r2SCAN+rVV10 gives cubic cadmium thioindate (CdIn₂S₄) (#227) a lattice thermal conductivity along the most conductive direction at room temperature (BTE, r2SCAN) of 6.16 W/m·K.

r2SCAN+rVV10 gives orthorhombic PrScS₃ (#62) a lattice thermal conductivity along the most conductive direction at room temperature (BTE, r2SCAN) of 3.18 W/m·K.